Simulation summary

ZnInAsTe (space group R3m, #160) by r²SCAN+rVV10 → density 5.64 g/cm³, energy above competing phases 10 meV/atom, cohesive energy 2.91 eV/atom
Ti3Tc2Al (space group P4/mmm, #123) by r2SCAN → density 6.64 g/cm³, energy above competing phases -8 meV/atom, cohesive energy 5.61 eV/atom, states at Fermi level 0.61 per eV per atom
CdSiAsP (space group Cc, #9) by r²SCAN+D4 → density 4.59 g/cm³, energy above competing phases 3 meV/atom
Nb36Ga17C18As (space group P-6m2, #187) by PBEsol → density 7.85 g/cm³, energy above competing phases 4 meV/atom, states at Fermi level 0.40 per eV per atom
Zr31TiN32 (space group Pm-3m, #221) by PBEsol → density 7.36 g/cm³, energy above competing phases 10 meV/atom, states at Fermi level 0.33 per eV per atom
HfZrO (space group P21/c) by r2SCAN → density 10.19 g/cm³, energy above competing phases 18 meV/atom, cohesive energy 6.93 eV/atom, states at Fermi level 0.28 per eV per atom
Ag2CdGeSe4 (space group Pc, #7) by r²SCAN+rVV10 → density 5.73 g/cm³, energy above competing phases 7 meV/atom, cohesive energy 3.17 eV/atom
CaAl3 (space group P63/mmc) by r2SCAN → density 2.47 g/cm³, energy above competing phases 12 meV/atom, cohesive energy 3.47 eV/atom, states at Fermi level 0.42 per eV per atom
CdTe by r²SCAN+rVV10 → density 5.72 g/cm³, energy above competing phases -292 meV/atom, cohesive energy 2.42 eV/atom; vs experiment: density 5.854 g/cm³ (single crystal, 293 K), cohesive energy 99 kcal/mol (ZnS type, atomization enthalpy at 298 K, thermochemical cycle)
SmPtGa4 (space group Cmcm, #63) by r2SCAN → density 9.35 g/cm³, energy above competing phases 16 meV/atom, states at Fermi level 0.26 per eV per atom
Ga7Te10 (space group R32) by r2SCAN → density 5.28 g/cm³, energy above competing phases -3 meV/atom, cohesive energy 2.92 eV/atom
KLiSe (space group P4/nmm) by r²SCAN+rVV10 → density 2.89 g/cm³, energy above competing phases -59 meV/atom, cohesive energy 3.16 eV/atom
ErCoGa (space group Pnma, #62) by r2SCAN → density 9.36 g/cm³, energy above competing phases 13 meV/atom, states at Fermi level 0.61 per eV per atom
Cs3Cu4Mn(SO4)8 (space group P1, #1) by r²SCAN+U → density 3.47 g/cm³
Ga7Sn8MoF40 (space group P-1, #2) by r2SCAN → density 4.82 g/cm³, energy above competing phases 6 meV/atom, cohesive energy 4.21 eV/atom
CuGa2Te4 (space group I-42m, #121) by r²SCAN+rVV10 → density 5.87 g/cm³, energy above competing phases 39 meV/atom, cohesive energy 3.15 eV/atom, states at Fermi level 0.48 per eV per atom